Calculated properties

Mg-substituted wurtzite ZnO (50% cation-site substitution), uniform switching path through layered-hexagonal, (0001) film, ε_biax = -2%, one quasirandom Zn₂₄Mg₂₄O₄₈ cell by r2SCAN+rVV10 => volume per cation site (at the transition state) 20.78 Å³, c/a ratio (at the transition state) 1.489, calculated band gap (at the transition state) 2.81 eV
initially clean asymmetric-dimer Si(100)-p(2×2) with HF added to a coverage of 5.1 × 10¹⁴ cm⁻², recoil ejection of F from the surface, individual trajectory of fluorine recoiling perpendicularly outward from the very top of the slab, initial kinetic energy 7.753 eV, 1 F–Si bond to the surface, 0 K, 1.18 nm² cell by r2SCAN molecular dynamics => greatest force pulling the F back 4.12 eV/Å, rise of the F at the greatest force 0.54 Å, angle of its flight from the normal (as the F comes clear) 27 degrees, kinetic energy of its lateral motion (as the F comes clear) 0.19 eV, kinetic energy of the slab (as the F comes clear) 0.55 eV, largest displacement in the slab (as the F comes clear) 0.69 Å
amorphous In-Ga-Zn oxide (In:Ga:Zn = 1:4:1), O atom (bonded to 2 Ga and 1 Zn; 2.72 Å from the defect) at interstitial H (charge -1; as H on metal; nearest metals Ga at 1.6 Å, Ga at 2.9 Å, Ga at 3.1 Å, In at 3.2 Å and In at 3.2 Å) by r2SCAN (remark: not checked against measurements; a learned potential made the glass; usually not the lowest form at this charge; includes a lasting rearrangement of the glass; without the cell's charged background, about 0.2 eV higher per unit of positive charge; with the core hole its sign may differ) => initial-state O 1s binding-energy shift (relative to its element's mean in the defect-free film) -0.39 eV, initial-state O 1s binding-energy shift (relative to the same atom without the defect) -0.34 eV
F-terminated bixbyite In₂O₃(111) (3.4 F nm⁻²), reaction InCl2* + F* + HCl(g) → InCl3* + HF(g) at a top In atom (originally bonded to 3 O and 3 F), surface area of 1.78 nm² per cell by RPBE//r2SCAN+rVV10 (remark: not checked against measurements; a state may be metastable) => reaction energy of the ligand's uptake -0.08 eV